{"compound": "LuNiSi", "space_group": "Pnma", "method": "r2SCAN meta-GGA", "energy of formation [eV per atom]": -0.9}
{"compound": "Hg2CdZnS4", "space_group": "Pmm2, No. 25", "method": "r²SCAN+rVV10", "energy of formation [eV per atom]": -0.5}
{"compound": "NdGaSi", "space_group": "I41md, No. 109", "method": "r2SCAN meta-GGA", "energy of formation [eV per atom]": -0.8}
{"compound": "Pd3Ag", "space_group": "Pm-3m", "method": "r2SCAN meta-GGA", "energy of formation [eV per atom]": 0.0}